Computed values

At the DFT-LDA level, monoclinic NiPtRu2 in Cm, #8 shows a DOS within ~0.2 eV of E_F of 1.134 states/eV per atom and an average Fermi velocity of 3.493 10⁵ m/s.
According to GGA-PBE, a substitutional Mo impurity at the Hf site (Mo_{Hf}) in monoclinic Al4C5Hf2 in C2/m, #12 (site fraction 1/6) has a DOS within ~0.4 eV of E_F of 0.191 states/eV per atom.
At the r²SCAN level, the (010) surface of Al2InGaTe3Se in Immm (8.8 Å film) shows a nearest-neighbor distance averaged over all atoms of 2.841 angstrom, a film thickness t from the outermost nuclear positions of 6.256 angstrom and a minimum distance between any two atoms of 2.718 angstrom.
According to GGA-PBEsol, a substitutional Zn impurity at the Al site (Zn_{Al}) in orthorhombic ordered Ga0.5Al0.5N in Pmc21, #26 (site fraction 1/8) (remark: doubtful: the moment doesn't fit the electron count, so bands are partly filled on this k-mesh) has a total magnetic moment per cell of 0.737 Bohr magnetons and a maximum atom-resolved spin moment of 0.048 Bohr magnetons.